Calculated properties

- diamond cubic Si (space group Fd-3m), Te on Si's site, charge +1, 1 unpaired electron: DFT-PBEsol (remark: from a small supercell, whose images affect the defect strongly; sensitive to a small gap between the defect's levels) Te–Si bond-stretching force constant (3 nearest Si neighbours) 3.9 eV/Å², bond-stretching force constant k between Te and its 4th closest Si atom 4.4 eV/Å²